Simulation summary

When NH adsorbed on Si-terminated IrSi(011) (axes b < a < c) is calculated with rev-vdW-DF2, the adsorbate net charge from Bader charge analysis is -1.05 e, the adsorbate-induced work function change, one adsorbate per 1.57 nm² is 0.08 eV and the harmonic ν_max of the adsorbate is 3339 cm⁻¹.

We ran r2SCAN+rVV10 on CoCp2 adsorbed on Si0.5Ge0.5(100)-(2×1), with one H on each dimer atom (coverage 0.82 per nm², intact) (remark: the gap nearly closes, so it's sensitive to the cell and method; one random arrangement of the alloy) and found that its Q_Bader(adsorbate), net is 0.05 e, its adsorption-induced change in vacuum level, ΔE_vac is -0.39 eV and its size of the Hirshfeld-partitioned spin moment on the adsorbed species is 0.92 Bohr magnetons.

We ran rev-vdW-DF2 on CH2C(CH)C(CH2)O adsorbed on Ru(10-11) and found that its adsorbate net charge from Bader charge analysis is -1.06 e, its adsorbate-induced work function change, one adsorbate per 0.93 nm² is -0.70 eV and its harmonic ν_max of the adsorbate is 3115 cm⁻¹.

We ran rev-vdW-DF2 on W((CH3)3CN)(N(CH3)2)2 adsorbed on Si-terminated tetragonal WSi2(112) and found that its adsorbate net charge from Bader charge analysis is -0.71 e, its adsorbate-induced work function change, one adsorbate per 1.66 nm² is -1.11 eV and its harmonic ν_max of the adsorbate is 3035 cm⁻¹.